compound	symmetry	system	theory	remark	result
Cd3In2Al	Cmmm	-1.2% biaxial strain in the (001) plane	DFT-PBEsol	doubtful	elastic strain energy 2.403 meV per atom
Ta₃VMn₄Co₈	No. 221	+1.5% biaxial strain in the (111) plane, other dimensions held	CHGNet 0.3.0 (machine-learned potential)	-	elastic strain energy 7.113 meV per atom; average of the two in-plane principal stresses (tension taken as positive) 5.769 GPa
La2NiCuGe2	P-6m2	+2% biaxial strain in the (0001) plane	MACE-MPA-0 (machine-learned potential)	-	elastic strain energy 5.987 meV per atom; average of the two in-plane principal stresses (tension taken as positive) 2.104 GPa
Cu2FeAlO4	P-3m1	+3% biaxial strain in the (10-10) plane, other dimensions held	rigid-ion Morse (force field)	-	elastic strain energy 27.93 meV per atom; average of the two in-plane principal stresses (tension taken as positive) 12.97 GPa
Tl₂SeCl₄Br₂	No. 139	+3% biaxial strain in the (001) plane, other dimensions held	DFT-PBEsol	-	elastic strain energy 5.316 meV per atom; average of the two in-plane principal stresses (tension taken as positive) 1.054 GPa
Cs₂PbTe₂	No. 72	+2.4% biaxial strain in the (001) plane, other dimensions held	PET-MAD-S 1.6 (machine-learned potential)	-	elastic strain energy 5.660 meV per atom; average of the two in-plane principal stresses (tension taken as positive) 0.676 GPa
Cu₂Al₅	No. 139	-1.5% biaxial strain in the (100) plane	SevenNet-0 (machine-learned potential)	-	elastic strain energy 1.499 meV per atom; average of the two in-plane principal stresses (tension taken as positive) -1.076 GPa
SrZrO₃	No. 62	+1.2% uniaxial strain along [100]	DFT-r2SCAN	-	elastic strain energy 1.336 meV per atom; uniaxial tensile stress (negative in compression) 2.577 GPa
Ag₁₅P₄S₁₆Cl₃	No. 220	+1.5% biaxial strain in the (110) plane	DFT-PBEsol	doubtful: the cells may differ in a second way, such as a distortion that only some of them made, so their differences needn't come from the stated change	elastic strain energy -1.026 meV per atom; average of the two in-plane principal stresses (tension taken as positive) 0.565 GPa
MoO3	Cmcm	+1.6% biaxial strain in the (100) plane	r2SCAN+rVV10	-	elastic strain energy 3.439 meV per atom; average of the two in-plane principal stresses (tension taken as positive) 3.198 GPa
Mn₂FeCo₄Ni₅	No. 25	+3% biaxial strain in the (001) plane, other dimensions held	MACE-MPA-0 (machine-learned potential)	-	elastic strain energy 22.80 meV per atom; average of the two in-plane principal stresses (tension taken as positive) 10.02 GPa
ordered Cd₀.₁₂₅Hg₀.₃₇₅Mg₀.₅S₀.₂₅Se₀.₇₅	No. 8	-1% uniaxial strain along [010]	PET-MAD-S 1.6 (machine-learned potential)	-	elastic strain energy 0.383 meV per atom; uniaxial tensile stress (negative in compression) -0.450 GPa
K₂TlPO₄	No. 44	-1.5% biaxial strain in the (001) plane	DFT-r2SCAN	-	elastic strain energy 2.506 meV per atom; average of the two in-plane principal stresses (tension taken as positive) -1.321 GPa
MnFe₄Co₄Ni	No. 99	+3% uniaxial strain along [110]	MEAM (force field)	-	elastic strain energy 2.656 meV per atom; uniaxial tensile stress (negative in compression) 2.472 GPa
stannite Cu₂CdSnS₄	-	-1% uniaxial strain along [100]	DFT-PBEsol	-	elastic strain energy 0.286 meV per atom; uniaxial tensile stress (negative in compression) -0.393 GPa
TlVF₈	No. 38	+2% uniaxial strain along [001]	DFT-PBEsol	-	elastic strain energy 0.281 meV per atom; uniaxial tensile stress (negative in compression) 0.548 GPa